| Formula | Space group | Method | Formation enthalpy [eV/atom] |
|---|---|---|---|
| K2NaAlP2 | Ibam | DFT (PBE) | -0.57 |